Computed values

At the HSE06 level, a boron–sulfur defect pair (BSi–SSi) in Si (charge 0, spin 1/2, about C3v symmetry, nucleus: Si with 4 Si at 2.36 Å, 9.33 Å from the atom with the most spin, mean of 3 alike) (remark: probably depends on the cell's size; rough, as it's sensitive to the k-mesh; the isotropic part lacks core polarization) shows an isotropic hyperfine interaction with the ²⁹Si nucleus of -16.9 MHz and a ²⁹Si anisotropic hyperfine parameter b (with A∥ = a + 2b) of -0.15 MHz.